Simulation summary

SnGeZrF8 (space group Cm) / r²SCAN0 (remark: doubtful: it includes the strain energy of another functional's geometry) / ΔE_mix vs. C2/m Ge2ZrF8 and C2/m Sn2ZrF8 -3.302 meV per atom